First-principles data

## rhombohedral Zn$_{4}$MgSe$_{2}$Te$_{3}$ (R3m), uniaxial strain ∥ [1$\bar{1}$00]: -2%
DFT-r2SCAN results
theoretical band gap: 1.07 eV

## tetragonal Au$_{2}$RuTi (P4/mmm)
OFR2 results
V/N: 15.4 Å³ per atom

## orthorhombic In$_{2}$V$_{3}$TiHf$_{2}$C$_{2}$ (Fmmm)
DFT-HSE06 results
theoretical band gap: 0.00 eV

## rhombohedral CrInO$_{2}$ (R$\bar{3}$m), (11$\bar{2}$0) plane strained biaxially by +1.5%
DFT-HSE06 results
magnetization M: 0.75 Bohr magnetons per atom